{"formula": "tetragonal Nd2Ni2In(110) slab", "sg": "#127", "case": "spin-restricted", "xc": "DFT-r2SCAN", "surface energy [J/m²]": 1.2}